Calculated properties

compound & system & theory & remark & result \\
\hline
metal-insulator-metal stack (monoclinic HfO2(010), Mo(110) electrodes, O excess of 5.6 atoms/nm²) & N on O's site (4.5 Å into the monoclinic HfO2(010) from the electrode's outer plane; nearest its centre are N at 0.0 Å, Hf at 2.0 Å and Hf at 2.0 Å) in a stack & PBEsol on r2SCAN geometries & atoms' shifts narrowly missed their lab check; one small model of the interface & initial-state O 1s BE with the defect minus that without it, for one atom 2.8 Å from the defect center -0.10 eV; initial-state ΔBE(O 1s) due to the defect (single atom, lower ΔBE of 2 site types 3.0 Å from defect center) -0.15 eV; defect-induced O 1s core-level binding energy shift (initial-state approximation, mean of 2 atoms at 3.0 Å from the defect centre, higher-valued of 2 groups there) -0.09 eV; initial-state O 1s BE with the defect minus that without it, for one atom 3.1 Å from the defect center -0.11 eV; initial-state ΔBE(O 1s) due to the defect (single atom, lower ΔBE of 2 site types 3.4 Å from defect center) -0.11 eV; defect-induced O 1s XPS binding energy shift in the initial-state approximation for the one atom of the higher-valued of 2 types located 3.4 Å from the center of the defect -0.02 eV \\
TiN(001)/a-SiO2/TiN(001) stack with 1.7 extra O atoms per nm² & H on O's site (2.0 Å into the amorphous SiO2 from the electrode's outer plane; nearest its centre are H at 0.0 Å, Si at 1.5 Å and Ti at 2.1 Å) in a stack & PBEsol on r2SCAN geometries & atoms' shifts narrowly missed their lab check; one small model of the interface & initial-state O 1s BE with the defect minus that without it, for one atom 3.0 Å from the defect center -0.37 eV; initial-state N 1s BE with the defect minus that without it, for one atom 3.0 Å from the defect center 0.01 eV; initial-state Si 2p BE with the defect minus that without it, for one atom 3.0 Å from the defect center -0.16 eV; initial-state Si 2p BE with the defect minus that without it, for one atom 3.2 Å from the defect center -0.05 eV \\
orthorhombic Hf0.5Zr0.5O2 thin film between (111)-oriented TiN electrodes, with 5.6 additional oxygen atoms per square nanometer & interstitial O (1.5 Å into the orthorhombic Hf0.5Zr0.5O2 from the electrode's outer plane that the polarization points away from; nearest its centre are O at 0.0 Å, Ti at 2.0 Å and Zr at 2.2 Å) in a stack & PBEsol on r2SCAN geometries & atoms' shifts narrowly missed their lab check; one small model of the interface; the oxide has a head-to-head domain wall; includes a wider rearrangement of the stack; atoms move off their sites & initial-state O 1s BE with the defect minus that without it, for one atom 2.6 Å from the defect center -0.19 eV; initial-state O 1s BE with the defect minus that without it, for one atom 2.7 Å from the defect center -0.21 eV; initial-state N 1s BE with the defect minus that without it, for one atom 2.9 Å from the defect center 0.00 eV; defect-induced O 1s BE shift without final-state effects (one atom 2.9 Å from the defect center, 3rd highest signed value of the 3 site types there) -0.25 eV; defect-induced initial-state O 1s binding-energy shift for one atom 2.9 Å from the defect center (2nd highest value among 3 site types at that distance) -0.13 eV; defect-induced ΔEB(O 1s) (initial state, one atom 2.9 Å from the defect center, highest of 3 distinct values there) -0.03 eV \\
all-amorphous HfO2-on-In3GaZn2O8 stack & O vacancy with added H (charge +3; 1.1 Å into the amorphous In3GaZn2O8 from the interface; nearest its centre are H at 0.0 Å, O at 1.0 Å and O at 1.7 Å) in a stack & PBEsol on HSE06 geometries & atoms' shifts narrowly missed their lab check; one small model of the interface; includes a wider rearrangement of the stack; atoms move off their sites; the passivant doesn't stay bonded at the defect & initial-state O 1s BE with the defect minus that without it, for one atom 1.0 Å from the defect center 0.97 eV; initial-state O 1s BE with the defect minus that without it, for one atom 1.7 Å from the defect center 0.08 eV; initial-state Zn 2p BE with the defect minus that without it, for one atom 2.4 Å from the defect center 0.37 eV; initial-state In 3d BE with the defect minus that without it, for one atom 2.6 Å from the defect center 0.41 eV; initial-state Zn 2p BE with the defect minus that without it, for one atom 2.7 Å from the defect center 0.66 eV; initial-state O 1s BE with the defect minus that without it, for one atom 2.8 Å from the defect center 1.09 eV \\
amorphous Al2O3 on amorphous InGaZnO4 & O vacancy with added 2 H (charge +2; 6.8 Å into the amorphous InGaZnO4 from the interface; nearest its centre are H at 0.5 Å, In at 1.8 Å and H at 1.9 Å) in a stack & PBEsol on HSE06 geometries & atoms' shifts narrowly missed their lab check; one small model of the interface; includes a wider rearrangement of the stack; atoms move off their sites & initial-state O 1s BE with the defect minus that without it, for one atom 2.8 Å from the defect center 0.61 eV; initial-state ΔBE(O 1s) due to the defect (single atom, lower ΔBE of 2 site types 3.1 Å from defect center) 0.07 eV; defect-induced O 1s XPS binding energy shift in the initial-state approximation for the one atom of the higher-valued of 2 types located 3.1 Å from the center of the defect 1.09 eV; initial-state O 1s BE with the defect minus that without it, for one atom 3.2 Å from the defect center 0.47 eV; initial-state O 1s BE with the defect minus that without it, for one atom 3.5 Å from the defect center -0.12 eV; initial-state Zn 2p BE with the defect minus that without it, for one atom 3.6 Å from the defect center 0.85 eV \\
SiO2/4H-SiC(1-100) interface & interstitial H (charge +1; 1.3 Å into the amorphous SiO2 from the interface; nearest its centre are H at 0.0 Å, O at 1.0 Å and O at 1.6 Å) in a stack & PBEsol on HSE06 geometries & atoms' shifts narrowly missed their lab check; one small model of the interface & initial-state O 1s BE with the defect minus that without it, for one atom 1.0 Å from the defect center 2.94 eV; initial-state O 1s BE with the defect minus that without it, for one atom 1.6 Å from the defect center 1.43 eV; initial-state C 1s BE with the defect minus that without it, for one atom 2.1 Å from the defect center 1.08 eV; initial-state Si 2p BE with the defect minus that without it, for one atom 2.3 Å from the defect center 1.33 eV; initial-state Si 2p BE with the defect minus that without it, for one atom 2.5 Å from the defect center 0.94 eV; initial-state O 1s BE with the defect minus that without it, for one atom 2.5 Å from the defect center 1.08 eV \\
o-Hf0.5Zr0.5O2(100) on a-SiO2 & O vacancy with added 2 H (charge 0; 0.9 Å into the orthorhombic Hf0.5Zr0.5O2 from the interface; nearest its centre are H at 0.8 Å, H at 0.9 Å and Zr at 1.7 Å) in a stack & PBEsol on HSE06 geometries & atoms' shifts narrowly missed their lab check; one small model of the interface; the alloy is an ordered stand-in & initial-state O 1s BE with the defect minus that without it, for one atom 3.2 Å from the defect center -0.04 eV; initial-state O 1s BE with the defect minus that without it, for one atom 3.3 Å from the defect center 0.02 eV; initial-state Zr 3d BE with the defect minus that without it, for one atom 3.3 Å from the defect center -0.09 eV; initial-state Zr 3d BE with the defect minus that without it, for one atom 3.4 Å from the defect center -0.02 eV \\
SiO2 on InGaZnO4 (both amorphous, model 2) & Mg on Ga's site with added H (charge 0; 3.3 Å into the amorphous InGaZnO4 from the interface; nearest its centre are O at 1.1 Å, O at 2.0 Å and Ga at 2.0 Å) in a stack & PBEsol on HSE06 geometries & atoms' shifts narrowly missed their lab check; one small model of the interface & initial-state O 1s BE with the defect minus that without it, for one atom 1.1 Å from the defect center 1.35 eV; initial-state O 1s BE with the defect minus that without it, for one atom 2.0 Å from the defect center -0.28 eV; initial-state Ga 2p BE with the defect minus that without it, for one atom 2.0 Å from the defect center 0.37 eV; initial-state In 3d BE with the defect minus that without it, for one atom 2.2 Å from the defect center 0.16 eV; initial-state ΔBE(O 1s) due to the defect (single atom, lower ΔBE of 2 site types 2.4 Å from defect center) -0.59 eV; defect-induced O 1s XPS binding energy shift in the initial-state approximation for the one atom of the higher-valued of 2 types located 2.4 Å from the center of the defect 0.18 eV \\
monoclinic HfO2(001) on amorphous SiO2 & O vacancy (charge 0; 5.9 Å into the monoclinic HfO2 from the interface; nearest its centre are Hf at 2.0 Å, Hf at 2.0 Å and Hf at 2.1 Å) in a stack & PBEsol on HSE06 geometries & atoms' shifts narrowly missed their lab check; one small model of the interface & initial-state O 1s BE with the defect minus that without it, for one atom 3.7 Å from the defect center -0.01 eV \\